{"formula": "GaSe (gallium monoselenide)", "sg": "P-6m2", "case": "Ge incorporated on the Ga sublattice (site 1 of 2), 1 of 16 replaced", "xc": "PBE+D3(BJ)", "lattice parameter a [Å]": 3.793, "lattice parameter c [Å]": 15.84, "doped-site bond distance d_avg, averaged over the 4 nearest neighbours [Å]": 2.541, "per-atom volume change ΔV/V_0 [%]": 0.772}
{"formula": "(100)-oriented KMgBi surface", "sg": "P4/nmm", "case": "9.7 Å slab", "xc": "DFT (r2SCAN)", "avg. NN distance r_NN [Å]": 3.114, "film thickness t from the outermost nuclear positions [Å]": 7.537, "closest atom–atom distance [Å]": 2.826}